1. Rh3Sn (space group Pm-3m), (111) surface, 11.3 Å film: r2SCAN mean nearest-neighbour distance 2.710 Å, film thickness measured between the outermost atomic centers 9.243 Å, shortest interatomic contact 2.685 Å